Calculated properties

crystal & symmetry & system & functional & remark & result & observed \\
\hline
ordered TiGe0.5Si1.5 & No. 21 & - & r2SCAN & - & lattice constant a 4.842 Å; lattice parameter b 8.337 Å; lattice constant c 8.590 Å; volumetric mass density 4.839 g/cc; average nearest-neighbour interatomic distance 2.535 Å; shortest Ti–neighbor distance in the first coordination shell 2.545 Å & - \\
CaMnC2O6 & R-3 & - & r2SCAN & - & largest local magnetic moment (spin contribution) 4.571 Bohr magnetons & - \\
ordered Ga0.2Al0.8Sb & No. 8 & -2.4% (100) biaxial strain & LDA & - & computed lowest direct band-gap energy E_dir 0.923 eV & Ga0.2Al0.8Sb (alloy, F-43m): band gap 1.49 eV (300 K, cast ingot, p-type 8.6e17 to 2.8e18 cm-3, optical) \\
PtS4Zr & No. 2 & - & PET-OMAD-S+D3(BJ) (machine-learned potential) & - & E_f -1.0 eV/atom & - \\
ordered Sn0.25Ge0.75 & No. 160 & -1% (11-20) biaxial strain & PBEsol & - & lattice constant c 20.29 Å; volumetric mass density 5.498 g/cc; average nearest-neighbour interatomic distance 2.495 Å; shortest Sn–neighbor distance in the first coordination shell 2.580 Å; maximum first-shell Sn–neighbour separation r_max 2.627 Å; perpendicular strain ε_⊥ along the (11-20) normal 0.641 % & - \\
diamond (carbon) & - & - & HSE06 & - & computed band gap E_g 5.3 eV & band gap 5.5 eV (diamond, 300 K) \\
F4LiTl & No. 166 & - & r2SCAN & - & directionally averaged hole effective mass (harmonic mean) 4.292 m0 & - \\
Zr2TiGeO8 & Cm & +1% biaxial strain in the (100) plane & PBEsol & - & strain energy 1.574 meV per atom; average in-plane normal stress (+ tensile, − compressive) 1.987 GPa & - \\
B2Fe5Si & No. 140 & +0.75% [001] uniaxial strain & PBE & - & density of electronic states g(E) within roughly 0.4 eV on either side of the Fermi level 0.832 states/eV per atom; near-E_F spin polarization -39.94 %; largest local magnetic moment (spin contribution) 2.134 Bohr magnetons; strain energy 0.310 meV per atom; uniaxial stress (+ tensile, − compressive) 1.558 GPa & - \\
ordered InSe0.5S0.5 & - & two-dimensional structure & PBEsol & without LO-TO splitting & ω_max(Γ) 287 cm-1 & - \\
zinc sulphide & No. 156 & - & PBEsol & - & directionally averaged hole effective mass (harmonic mean) 0.387 m0 & ZnS (phase not stated): hole mass 0.59 m_e \\
Mg2SnGeO6 & R3 & at 8 GPa & PBEsol & without LO-TO splitting & ω_max(Γ) 689 cm-1 & - \\
Hf2ZrSe6 & P-31m & at 6 GPa & LDA (VWN) & - & computed band gap E_g 0.0 eV & - \\
ordered Sr0.5Ca0.5TiO3 & No. 123 & using the SrCaHf2O6 cell parameters & r2SCAN & - & computed lowest direct band-gap energy E_dir 2.079 eV & - \\
SnGeBi2Te5 & R3m & -0.5% biaxial strain in the (0001) plane & LDA & - & volume 31 Å³ per atom & - \\
FeNi2Pt & No. 47 & - & PBE & - & total magnetic moment per atom 1.1 μB/atom & - \\
Au2In3Sn & No. 166 & R-3m ordering, 50% unlike pairs & revPBE & doubtful: it includes the strain energy of another functional's geometry & E_f -0.2 eV/atom & - \\
CoFe2O4 & Fd-3m & -3% biaxial strain in the (001) plane, other dimensions held & PBE+U & - & largest local magnetic moment (spin contribution) 4.336 Bohr magnetons & - \\
BaCaSi4 & P2/m & +2% uniaxial strain along [010] & PBE & - & computed band gap E_g 0.0 eV & - \\
calcium fluoride & No. 225 & -1% (111) biaxial strain & PBE & - & directionally averaged hole effective mass (harmonic mean) 1.966 m0; strain energy 1.125 meV per atom; average in-plane normal stress (+ tensile, − compressive) -1.199 GPa & - \\
ordered W0.25Mo0.75SSe & No. 8 & - & GFN1-xTB (tight binding) & doubtful & directionally averaged hole effective mass (harmonic mean) 2.402 m0 & - \\
La3Si2 & No. 127 & P = 2 GPa & LDA & - & density of electronic states g(E) within roughly 0.2 eV on either side of the Fermi level 1.112 states/eV per atom & - \\
stannite-type copper manganese tin selenide & - & [001], [100] shear strain component = +1.8% & SevenNet-0 (machine-learned potential) & - & strain energy 0.437 meV per atom; σ_shear 0.319 GPa & - \\
TaN & I41md & +2% biaxial strain in the (001) plane & GLLB-SC & - & directionally averaged hole effective mass (harmonic mean) 0.233 m0 & - \\